Calculated properties

1. C14H12O8S4 (space group P-1), +3.6% strain along the [100] axis, no transverse cell relaxation: r²SCAN theoretical direct gap E_g,dir 1.030 eV
2. Ir2Co3PtAl2 (space group Pmmm), (001) in-plane biaxial strain of -0.5%: GGA-PBEsol V/N 12.6 Å³ per atom